crystal; symmetry; case; functional; result
Ti4Ta3VC8; #12; under uniaxial strain of +2.4% in the [001] direction; r²SCAN; "longest Ta–neighbour distance in the first coordination sphere 2.224 angstrom; strain averaged over the two transverse directions -0.480 %"
In2TaVO8; #38; under uniaxial strain of -2.4% in the [010] direction; PBEsol; "longest Ta–neighbour distance in the first coordination sphere 1.891 angstrom; strain averaged over the two transverse directions 1.130 %"
TaMo3N4; #10; under uniaxial strain of +2.25% in the [001] direction; r²SCAN; "longest Ta–neighbour distance in the first coordination sphere 2.210 angstrom; strain averaged over the two transverse directions -0.575 %"
TiTa2Si6; #21; under uniaxial strain of -0.8% in the [100] direction; PBEsol; "longest Ta–neighbour distance in the first coordination sphere 2.752 angstrom; strain averaged over the two transverse directions 0.109 %"
TaVSe5; Pm; at 1.5 GPa; PBE+D3(BJ); "longest Ta–neighbour distance in the first coordination sphere 2.620 angstrom; ΔV/V -6.202 %"
Ta10Ge3Si3; #42; under uniaxial strain of +1% in the [100] direction; r²SCAN; "longest Ta–neighbour distance in the first coordination sphere 3.193 angstrom; strain averaged over the two transverse directions -0.276 %"
Ta4Nb2N3; Cm; +1% biaxial strain in the (001) plane; r²SCAN; "longest Ta–neighbour distance in the first coordination sphere 2.170 angstrom; strain perpendicular to the (001) plane -0.823 %"
V2HfTa2C5; Immm; +1.6% biaxial strain in the (010) plane; r²SCAN; "longest Ta–neighbour distance in the first coordination sphere 2.314 angstrom; strain perpendicular to the (010) plane -0.658 %"
AgLiTa2S6; #65; 4.5 GPa; r²SCAN; "longest Ta–neighbour distance in the first coordination sphere 2.411 angstrom; ΔV/V -4.832 %"
Ta2WMoS8; #25; under uniaxial strain of +0.8% in the [100] direction; PBE+D3(BJ); "longest Ta–neighbour distance in the first coordination sphere 2.461 angstrom; strain averaged over the two transverse directions -0.133 %"
TaMn3Zn4; #65; biaxial ε∥ = -0.75%, (100) plane; PBEsol; "longest Ta–neighbour distance in the first coordination sphere 2.777 angstrom; strain perpendicular to the (100) plane 1.238 %"
Ta2Nb2AsP3; #25; under uniaxial strain of -2.4% in the [100] direction; r²SCAN; "longest Ta–neighbour distance in the first coordination sphere 2.613 angstrom; strain averaged over the two transverse directions 0.756 %"
Ta6NbC7; #71; biaxial ε∥ = -2%, (010) plane; r²SCAN; "longest Ta–neighbour distance in the first coordination sphere 2.248 angstrom; strain perpendicular to the (010) plane 0.590 %"
Ta6CAsN4; Pm; +2% uniaxial strain along [100]; PBE; "longest Ta–neighbour distance in the first coordination sphere 2.498 angstrom; strain averaged over the two transverse directions -0.607 %"
TaNb5N6; #25; under uniaxial strain of -1% in the [100] direction; PBE; "longest Ta–neighbour distance in the first coordination sphere 2.226 angstrom; strain averaged over the two transverse directions 0.199 %"
AsTaF8; Cmmm; at 2 GPa; PBE+D3(BJ); "longest Ta–neighbour distance in the first coordination sphere 1.952 angstrom; ΔV/V -10.41 %"
TaNbRu5Co; #71; under uniaxial strain of +1.5% in the [100] direction; PBE; "longest Ta–neighbour distance in the first coordination sphere 2.771 angstrom; strain averaged over the two transverse directions -0.426 %"
TaVMoO8; Cm; -0.75% biaxial strain in the (010) plane; PBEsol; "longest Ta–neighbour distance in the first coordination sphere 2.073 angstrom; strain perpendicular to the (010) plane 0.411 %"
CaHfTa2O8; P2; -1.6% uniaxial strain along [001]; PBE; "longest Ta–neighbour distance in the first coordination sphere 2.066 angstrom; strain averaged over the two transverse directions 0.514 %"
TaNbO5; #11; under uniaxial strain of -2.4% in the [010] direction; PBEsol; "longest Ta–neighbour distance in the first coordination sphere 2.220 angstrom; strain averaged over the two transverse directions 0.760 %"
TiTa; #65; under uniaxial strain of -1.5% in the [100] direction; PBEsol; "longest Ta–neighbour distance in the first coordination sphere 2.806 angstrom; strain averaged over the two transverse directions 0.636 %"
TaVO5; #6; 1.5 GPa; PBE; "longest Ta–neighbour distance in the first coordination sphere 2.136 angstrom; ΔV/V -1.937 %"
Ta3NbC4; C2/m; +0.8% uniaxial strain along [010]; r²SCAN; "longest Ta–neighbour distance in the first coordination sphere 2.240 angstrom; strain averaged over the two transverse directions -0.186 %"
Ta3NbO10; #25; -; r²SCAN; longest Ta–neighbour distance in the first coordination sphere 2.364 angstrom
scandium tantalate; #65; -; PBEsol; longest Ta–neighbour distance in the first coordination sphere 2.016 angstrom
TiTaVSi6; #3; under uniaxial strain of +1% in the [010] direction; r²SCAN; "longest Ta–neighbour distance in the first coordination sphere 2.722 angstrom; strain averaged over the two transverse directions -0.149 %"
TaRe; #65; -; LDA; longest Ta–neighbour distance in the first coordination sphere 2.748 angstrom
Ta2NbN3; #25; -; PBEsol; longest Ta–neighbour distance in the first coordination sphere 2.155 angstrom
TiTa2NbC4; #10; biaxial ε∥ = +1.5%, (001) plane; r²SCAN; "longest Ta–neighbour distance in the first coordination sphere 2.243 angstrom; strain perpendicular to the (001) plane -0.937 %"
Ta5Nb; P2/m; +1.2% uniaxial strain along [001]; PBEsol; "longest Ta–neighbour distance in the first coordination sphere 3.332 angstrom; strain averaged over the two transverse directions -0.415 %"
TaTi3Si2Ge2; #47; -; PBE; longest Ta–neighbour distance in the first coordination sphere 2.963 angstrom
tantalum diarsenide; #12; biaxial ε∥ = +1.6%, (010) plane; PBEsol; "longest Ta–neighbour distance in the first coordination sphere 3.340 angstrom; strain perpendicular to the (010) plane -0.998 %"